| compound | space group | theory | calculated smallest valence-to-conduction band gap at the same k-point [eV] |
|---|---|---|---|
| tetragonal CdMgNa2As2 | P-4m2 | PBEsol | 0.265 |